{"formula": "ZnZr3O", "sg": "Cmcm", "xc": "SevenNet-0 (machine-learned potential)", "lowest zone-centre optic mode frequency (negative when imaginary) [cm⁻¹]": 77.06}
{"formula": "Mo6Ta2Ti", "sg": "P-31m", "case": "Cr_Mo, substitution level 1/18", "xc": "DFT-HSE06", "average DOS within approximately ±0.4 eV of the Fermi level [states/eV per atom]": 0.554}
{"formula": "CoPtO2 delafossite", "case": "Cd_Co, substitution level 1/7", "xc": "DFT-r2SCAN", "remark": "doubtful", "average DOS within approximately ±0.4 eV of the Fermi level [states/eV per atom]": 0.366}
{"formula": "Zn6Zr2Sc", "case": "(10-10)-oriented slab, film thickness ca. 13 Å, Miller–Bravais indices {11-20} in the hexagonal parent, Li substitution at the outermost Zn positions", "xc": "DFT-HSE06", "average DOS within approximately ±0.2 eV of the Fermi level [states/eV per atom]": 0.749}